Simulation summary

GdY5Ag4Al2 (I4/mmm)
functional: SevenNet-0 (machine-learned potential)
compression modulus: 63 GPa

Ge2SO3 (P21)
functional: hybrid DFT (HSE06)
compression modulus: 23 GPa

HfW2Si6 (C222)
functional: PET-OMat-S (machine-learned potential)
compression modulus: 185 GPa

YCu2GeSi (I4mm)
functional: hybrid DFT (HSE06)
compression modulus: 110 GPa

InGa4AsN3Sb (Cm)
functional: PET-OMAD-S (machine-learned potential)
compression modulus: 99 GPa

Mg2La2Cu2Si3Ge (C2)
functional: PET-MAD-S 1.6 (machine-learned potential)
compression modulus: 75 GPa

In3GaAsSb3 (Pm)
functional: PET-OMat-S (machine-learned potential)
compression modulus: 42 GPa

ScZr2 (I4/mmm)
functional: MACE-MPA-0 (machine-learned potential)
compression modulus: 61 GPa

Ca2SeH2 (I4/mmm)
functional: BEEF-vdW
compression modulus: 45 GPa

KRuSe2 (R3m)
functional: DFT (PBEsol)
compression modulus: 59 GPa

zinc-blende AlAs (F-43m)
functional: AFQMC
compression modulus: 79 GPa
experiment: bulk modulus 77 GPa (zincblende)

Hf2TiMnAl3 (P6mm)
functional: PET-OMat-S (machine-learned potential)
compression modulus: 111 GPa

GeHf3O8 (P2/m)
functional: DFT (r2SCAN)
compression modulus: 237 GPa

La5NaS8 (I-4)
functional: PET-OMat-S+D3(BJ) (machine-learned potential)
compression modulus: 70 GPa

CsNaMg2Bi2 (P4mm)
functional: DFT (PBEsol)
compression modulus: 17 GPa

Al3PO7 (R3m)
functional: PET-OMat-S (machine-learned potential)
compression modulus: 170 GPa